DFT results

crystal; system; theory; remark; log10 of the net rate per site in s⁻¹, ignoring competing reactions (150 °C); log10 of the net rate per site in s⁻¹, ignoring competing reactions (250 °C); log10 of the net rate per site in s⁻¹, ignoring competing reactions (350 °C); log10 of the net rate per site in s⁻¹, ignoring competing reactions (450 °C)
amorphous HfO2 surface bearing 6.7 OH groups per nm²; "reaction C8H11O3Si* + H2O → C8H12O3Si + OH* at a full inhibitor layer of trimethoxy(phenyl)silane (bound by SiPh(OMe)3 + H* → SiC8H11O2* + CH4O; 2.5 per nm²), surface cell area 1.19 nm², p = 10 Pa"; transition-state theory on HSE06-D3(BJ)//r2SCAN+rVV10; "r2SCAN+rVV10 missed its lab check on layers' densities and losses; a higher saddle may lie on the way; an unconfirmed saddle; one patch of a glass that a learned potential made; the loss may only thin the layer; with estimated vibrations"; -5.4; -4.2; -3.4; -2.7